Simulation summary

Crystal, Symmetry, Functional, Remark, Result
AuAg, P-6m2, vdW-DF, doubtful, average electron speed at the Fermi level 13.40 10⁵ m/s; ΔE relative to the CuPt-type structure 0.520 meV per atom
CSiO4, "F-43m, #216", PBE+rVV10L, -, electron band mass 0.64 m_e